Calculated properties

MACE-MPA-0+D3(BJ) (machine-learned potential) gives a neutral Se-site vacancy (site 2 of 3) in PdSe6Br2 (P-1) (27 atoms per supercell, pure elements as reference) a formation energy of 1.01 eV.

HSE06 predicts that a (100)-oriented film of BaPdSn3 (about 10 Å thick, with platinum in place of the outermost palladium) has a calculated band gap of 0.00 eV.

r²SCAN+D3(BJ)-ATM predicts that a neutral Nb vacancy in a sheet of NbMoSe4 (36-atom cell) has a work function of 5.39 eV.

PBEsol gives a neutral O interstitial in TiW2 (I4/mmm) (27-atom cell, W-rich) a formation energy of -2.06 eV.

r²SCAN+rVV10 gives a neutral Ag-on-Zn antisite (14-fold site) in AgCu2Zn3 (P4/mmm) (24-atom cell, from the pure elements) a formation energy of 0.59 eV.

HSE06+D3(BJ) gives Ta2BSe2 (R-3m) (remark: doubtful: it includes the strain energy of another functional's geometry) a formation energy of -0.92 eV/atom.

HSE06 predicts that a neutral Al-on-Ti antisite defect (site 2 of 5) in Ti5Cu3Al2 (P3m1) (40 atoms per supercell, pure elements as reference) (remark: doubtful: it includes the strain energy of another functional's geometry) has a formation energy of -1.24 eV.

PBEsol predicts that a neutral Y-on-Sc antisite defect (site 1 of 3) in Y2Sc3AlN6 (Pm) (24-site supercell) has a calculated gap between filled and empty levels of 0.035 eV.

WC predicts that I substituting for Se (site 3 of 3) in a sheet of VPtSe3Te (16.7% I) has a work function of 4.80 eV.

MS0 predicts that a N-on-C substitution in Zr3C2S (P63/mmc) (1 of 16 replaced) has a density of states within about 0.4 eV of the Fermi level of 0.237 states/eV per atom.

r2SCAN gives As substituting for Pd in TiPd2 (I4/mmm) (1 in 18) a substitution energy of -0.61 eV.

HSE06 predicts that a P-on-Se substitution (site 1 of 3) in Cd7ZnS5Se3 (P3m1) (1 of 9 replaced) (remark: doubtful: it includes the strain energy of another functional's geometry) has a substitution energy of 2.51 eV.